{"compound": "NpTa₄O₁₂", "space_group": "I4/mmm", "method": "r2SCAN shifted to the HSE06 gap", "long-wavelength index of refraction": 2.08, "optical permittivity ε_opt": 4.32, "real refractive index (589 nm)": 2.13, "birefringence Δn at long wavelengths": 0.152, "optical anisotropy Δn (589 nm)": 0.165, "ν_d": 30}
{"compound": "NaPbF5", "space_group": "C2/c", "method": "r2SCAN meta-GGA", "lead 6s occupation number per atom": 0.8, "centre of gravity of the occupied Pb 6s states with respect to the top of the valence band [eV]": -5.84, "lead 6p occupation number per atom": 0.6, "centre of gravity of the occupied Pb 6p states with respect to the top of the valence band [eV]": -2.49, "fluorine 2p occupation number per atom": 5.6, "centre of gravity of the occupied F 2p states with respect to the top of the valence band [eV]": -1.11}
{"compound": "La₃Te₄", "space_group": "I4̄3d", "method": "r2SCAN+rVV10", "orbital-resolved DOS at E_F for La 5d (eV⁻¹ per La atom)": 1.37, "orbital-resolved DOS at E_F for La 4f (eV⁻¹ per La atom)": 0.40, "orbital-resolved DOS at E_F for Te 5s (eV⁻¹ per Te atom)": 0.021, "orbital-resolved DOS at E_F for Te 5p (eV⁻¹ per Te atom)": 0.10}
{"compound": "CsFe₃(SeO₃)₂F₆", "space_group": "P3̄m1", "method": "r2SCAN+U", "onset of opposite-spin states below the top of the valence band [eV]": 0.18, "energy of the other spin channel's band edge above the conduction band minimum [eV]": 0.17}